First-principles data

crystal  case  method  remark  vacuum-level shift upon adsorption (vs. the adsorbate-free surface) [eV]
α-cristobalite SiO2(101) with 4.9 single silanols per nm²  adsorbed product of the step O-Mo(NtBu)2(NMe2)* + O → O-Mo(NtBu)2(NMeCH2)* + OH (earlier: Mo(NtBu)2(NMe2)2 binds at O-H and loses NMe2 as HNMe2), coverage 0.61 per nm²  r2SCAN on r2SCAN+rVV10 geometries  the product may have lower forms  -0.78